Simulation summary

Calculations on Cs2MgH4 in Pnma with DD-r2SCANH with spin-orbit coupling yield a computed band gap of 6.44 eV.
With HSE06 hybrid DFT, we obtain for Na2HfSe3 in Fddd a computed band gap of 2.39 eV.
With r2SCAN meta-GGA, we obtain for TiGeO4 in I-4 a computed band gap of 4.64 eV.
With r2SCAN+rVV10, we obtain for CsY(TeO3)2 in P-3 a computed band gap of 3.85 eV.
Calculations on Ca2MgP2 in P3m1 with r2SCAN+rVV10 yield a computed band gap of 1.84 eV.
Calculations on Ra2LaTaO6 in C2/m with DD-r2SCANH with spin-orbit coupling yield a computed band gap of 5.91 eV.
With HSE06 hybrid DFT, we obtain for InAlSb2 in P-4m2 a computed band gap of 1.26 eV.
Calculations on NaPbAs in P63mc with r2SCAN meta-GGA yield a computed band gap of 0.37 eV.
With DD-r2SCANH with spin-orbit coupling, we obtain for In3AsSe3 in R3m a computed band gap of 1.55 eV.
Calculations on yttrium metaborate in Pca21 with r2SCAN+rVV10 yield a computed band gap of 5.98 eV.
Calculations on GeSeS in Pmmn with HSE06 hybrid DFT yield a computed band gap of 1.04 eV.
With an optimally tuned hybrid with spin-orbit coupling, we obtain for potassium hexafluoroiodate in R-3 a computed band gap of 6.86 eV.
With HSE06 hybrid DFT, we obtain for Ba2ThMn2Sb4 in C2/m a computed band gap of 0.41 eV.
Calculations on LiMg2TcN4 in Pmn21 with HSE06 hybrid DFT yield a computed band gap of 3.18 eV.
With HSE06 hybrid DFT, we obtain for RbKS in Pnma a computed band gap of 3.41 eV.
Experiment gives In2Se3 (R-3m) a band gap of 1.31 eV (β). With HSE06 hybrid DFT, we obtain for beta-indium(III) selenide a computed band gap of 0.35 eV.